Simulation summary

GaLuO3 (space group R-3) | HSEsol | computed band gap: 5.52 eV
tetragonal ZrTaC2 (space group P4/mmm) | r²SCAN | elastic constant C13: 120.4 GPa | elastic constant C33: 630.6 GPa | elastic constant C44: 194.1 GPa | Poisson's ratio (Hill average): 0.202 | longitudinal speed of sound in a polycrystal: 7.408 km/s | transverse speed of sound in a polycrystal: 4.526 km/s
Ge2SbPO (space group Cm), -1.5% biaxial strain in the (100) plane | DFT-LDA | energy relative to the unstrained cell: 3.964 meV/atom | mean in-plane stress, positive in tension: -2.083 GPa
monoclinic HgCd3S3Te (space group Cm) | Stillinger-Weber (force field) | bulk modulus: 57 GPa
Bi2FeAlO6 (space group R3) | rSCAN | computed band gap: 1.70 eV
tetragonal EuMnSb2 (space group I4/mmm) | PET-OMat-S (machine-learned potential) (remark: not the ground state; without LO-TO splitting) | highest zone-center phonon: 181 cm-1
cubic Hf3NbN4 (space group Pm-3m) | GGA-PBE | density of states within about 0.2 eV of the Fermi level: 0.399 states/eV per atom
cubic KNaSe (space group F-43m), keeping the RbNaSe lattice | GW (G0W0@LDA) | computed band gap: 3.05 eV
1T-PtSe2 | PBE+D3(BJ) | density of states within about 0.2 eV of the Fermi level: 0.245 states/eV per atom | mean Fermi velocity: 4.600 10⁵ m/s | shear modulus (Hill average): 43.77 GPa | Young's modulus (Hill average): 108.8 GPa | elastic constant C11: 192.5 GPa | elastic constant C12: 61.77 GPa
hexagonal AlBNAs (space group P-6m2) | PBE+D3(BJ) | lattice constant a: 3.257 Å | lattice constant c: 6.483 Å | density: 3.532 g/cm³ | mean distance to the nearest neighbour: 1.881 Å | shortest distance from B to its first shell of neighbours: 1.881 Å | longest distance from B to its first shell of neighbours: 1.881 Å
trigonal In2S2Se (space group P-3m1) | PBE+D3(BJ) | lowest optical phonon at the zone centre (negative if imaginary): -125.4 cm⁻¹
HfTiO4 (space group P-4m2), on the lattice of HfZrO4 | GW (G0W0@PBE) | computed band gap: 3.40 eV [experimental value: HfTiO4 (orthorhombic, Pbcn): optical gap 3.42 eV (film, annealed, indirect allowed transition, XPS Hf:Ti 0.38:0.62, optical absorption)]
cubic MnZn3 (space group Pm-3m) | SevenNet-0 (machine-learned potential) (remark: not the ground state) | bulk modulus: 72 GPa
GeSSe (space group P21/m) | r²SCAN+D3(BJ) | volume: 21.3 Å³/atom
rhombohedral Eu2SeTe (space group R-3m), -0.8% (0001) biaxial strain | GGA-PBE | mean Fermi velocity: 1.438 10⁵ m/s | largest spin moment on one atom: 6.603 μB | energy relative to the unstrained cell: 1.078 meV/atom | mean in-plane stress, positive in tension: -0.560 GPa
rhombohedral EuPbS2 (space group R-3m) | SevenNet-l3i5 (machine-learned potential) | volume: 26.6 Å³/atom